Crystal & System & Method & Remark & Result \\
\hline
reactant complex of the gas-phase abstraction Ni(tmeda)Cl2 + OH → Ni(CH3N(CH2)CH2CH2N(CH3)CH3)Cl2 + H2O & doublet; tmeda: tetramethylethylenediamine & ωB97X-D3(BJ) & spin-contaminated & scissile C–H bond distance 1.09 Å; C–H Mayer BO (bond cleaved in the reaction) 0.95; distance between the O and H atoms that become bonded in the reaction 2.12 Å; bond order (Mayer) of the O–H bond formed on going from reactants to products 0.00 \\
gas-phase abstraction reaction of Ta(CH$_3$)$_3$Cl$_2$ with CF$_3$ to give Ta(CH$_2$)(CH$_3$)$_2$Cl$_2$ and CHF$_3$ & - & ωB97X-D3(BJ) & - & first reactant's reacting C–H bond length 1.10 Å; Mayer bond order of the reacting C-H bond in the first reactant 0.93; Hirshfeld stockholder charge of the first reactant's tantalum atom 0.68 e; Hirshfeld (stockholder) charge on the carbon atom at the site of reaction in the first reactant -0.27 e \\
the transition state of the gas-phase abstraction Ru(cymene)(tmm) + F → Ru(cyclo[C(C(CH3)2)CHCHC(CH3)CHCH])(tmm) + HF & doublet path; cymene: p-cymene, tmm: trimethylenemethane & ωB97X-D3(BJ) & - & length of the breaking C–H bond 1.34 Å; Mayer bond order (MBO) of the C–H bond being broken 0.47; forming F–H bond length 1.20 Å; Mayer bond order between the bond-forming F and H atoms 0.42 \\